[HISS+SOC] (11-20) ordered Sc2CS0.5Se0.5 surface in P-6m2, 6.9 Å thin film (remark: doubtful: this k-mesh is coarse for a metal): IP = 4.77 eV
[HSE12] TlAsS2 in P-1, isolated sheet, 1 ML: IP = 5.54 eV
[DFT (r2SCAN)] Ca3TaN3 in Cmcm, (001) surface, 7.6 Å film: IP = 3.24 eV
[DFT (r2SCAN)] Sn3S4Se2, neutral selenium vacancy (VSe) in a sheet, cell size N_atoms = 27: IP = 5.97 eV
[r²SCAN+D3(BJ)-ATM+SOC] (11-20) CsBr3 surface in R-3m, 9.6 Å thin film: IP = 6.30 eV
[hybrid DFT (HSE06)] (010) ordered In0.6Al0.4P surface in Cm, 4.0 Å thin film: IP = 6.13 eV
[HSE12s+SOC] GaAlSSe2 in Cc, (010) surface, 17.2 Å film: IP = 6.62 eV
[hybrid DFT (HSE06)] (100) In3N2P surface in Imm2, 3.7 Å thin film: IP = 5.87 eV
[DFT (LDA)] CdClI in P21/m, isolated sheet, 1 ML: IP = 6.63 eV
[rSCAN] W2Se3Te, sheet (remark: doubtful): IP = 5.30 eV
[DFT (PBEsol)] RbCaSb in P4/nmm, (100) surface, 16.0 Å film: IP = 3.46 eV
[hybrid DFT (HSE06)] (110) In2Sr3As4 surface in C2/m, 12.1 Å thin film: IP = 3.92 eV
[HSEsol] (100) ZnCd2SeTe2 surface in I-4m2, 11.0 Å thin film: IP = 5.79 eV
[DFT (PBEsol)] (11-20) SrBaPBr surface in R3m, 4.5 Å thin film: IP = 3.25 eV
[DFT (r2SCAN)] (110) Ga3PAs2 surface in C2221, 10.6 Å thin film: IP = 5.13 eV
[DFT (r2SCAN)] Li2MgTiO4 in I-4m2, (100) surface, 4.0 Å film: IP = 5.97 eV
[SCAN+rVV10] Cd5S3Se2 in Immm, (100) surface, 7.7 Å film: IP = 5.38 eV
[HLE17] (100) BaI4 surface in P-1, 11.5 Å thin film: IP = 7.32 eV
[DFT (PBEsol)] (001) ZrHg3Se2Br6 surface in P21/c, 13.5 Å thin film: IP = 5.88 eV
[DFT (PBEsol)] (100) ordered In0.2Al0.8As0.6Sb0.4 surface in C2, 9.4 Å thin film: IP = 4.99 eV
[SCAN+rVV10] (010) Ag2MgSiSSe3 surface in Cm, 16.2 Å thin film: IP = 5.93 eV
[DFT (r2SCAN)] (11-20) CrKS2 surface in P-3m1, 7.2 Å thin film: IP = 3.62 eV
[HSE12s] HfSn2Se6 in P-31m, sheet, 1 layer: IP = 6.80 eV
[MS-PBEl] (11-20) ordered SrZnGe0.5Sn0.5 surface in P-6m2, 8.9 Å thin film: IP = 3.39 eV